Simulation summary

compound; symmetry; system; functional; result
Sr2Ir4InSb3; C222, no. 21; Ga_Sb defect (4-fold site), 1 out of 9; DFT (r2SCAN); substitutional energy 0.24 eV
C8N4H24BrCl; P21, no. 4; -; DFT (r2SCAN); V/N 8.9 Å3/atom
(110)-oriented RhAuCuZn surface; F-43m, no. 216; t_film = 10.6 Å; rMS-RPBEl; E_vac − EF 4.67 eV
MgScPt4Si2; Amm2, no. 38; neutral V_Si defect (9-fold site), 24-atom supercell; mBEEF; mean density of states in a window of roughly ±0.4 eV centred on EF 0.340 states/eV per atom